Computed values

hexagonal Cu1 Pt1 Sn2 Zn3 (P63/mmc) was studied in r2SCAN, where its bare intraband plasma frequency ħω_p equals 5.63 eV, its lowest principal unscreened plasma frequency equals 4.38 eV, its lowest plasmon energy equals 13.77 eV, its −Re(ε)/Im(ε) at a wavelength of 633 nm equals 0.42, its total solar absorptance of an opaque surface equals 32 % and its visible light transmittance of a 10 nm film equals 15 %.